| Compound | Space group | Functional | Result | experiment |
|---|---|---|---|---|
| LiI·H2O | Pmm2 | vdW-DF3-opt2 | ρ_calc 3.24 g cm⁻³; decomposition energy (negative if stable) 34 meV per atom | LiI(H2O) (phase not stated): density 3.13 g/cm³ |
| Ag2CaMg2Pd | P-3m1 | DFT (PBEsol) | ρ_calc 5.98 g cm⁻³; DOS at EF 0.42 per eV per atom | - |
| HRh | Fm-3m | DFT (r2SCAN) | ρ_calc 10.57 g cm⁻³; decomposition energy (negative if stable) 67 meV per atom; DOS at EF 0.47 per eV per atom | - |
| CSnTi2 MAX phase | - | DFT (PBEsol) | ρ_calc 6.47 g cm⁻³; DOS at EF 0.45 per eV per atom | density 6.36 g/cm³ (211 MAX phase, theoretical density from lattice parameters) |
| CsScTe3 | P21/c | DFT (r2SCAN) | ρ_calc 4.68 g cm⁻³; decomposition energy (negative if stable) 20 meV per atom; cohesive energy 3.49 eV per atom | - |
| rock-salt SSn | - | hybrid DFT (HSE06) | ρ_calc 5.15 g cm⁻³; decomposition energy (negative if stable) 96 meV per atom | SSn (herzenbergite, Pnma): density 5.22 g/cm³ |
| cubic CsI3Sn | - | r2SCAN+rVV10 | ρ_calc 4.51 g cm⁻³; decomposition energy (negative if stable) 27 meV per atom; cohesive energy 2.76 eV per atom | - |
| CdGaInTe4 | I-4 | r2SCAN+rVV10 | ρ_calc 5.64 g cm⁻³; decomposition energy (negative if stable) 6 meV per atom; cohesive energy 2.88 eV per atom | - |